First-principles data

At the Boltzmann equation in r2SCAN level, MgBeTe2 (space group I-42d) shows a Wigner coherence term as a fraction of the total lattice thermal conductivity at 300 K (r2SCAN, Boltzmann transport) of 0.70 %, a κ_L,max/κ_L,min (r2SCAN, 300 K) of 1.14, a minimum over directions of the r2SCAN lattice thermal conductivity (LTC) at 300 K of 14.62 W/m·K, a mean fractional phonon linewidth ⟨Γ/ω⟩ at T = 300 K from r²SCAN of 0.5 % and a BTE-calculated mean phonon thermal conductivity κ_ph at 300 K using the r²SCAN functional of 16.03 W/m·K.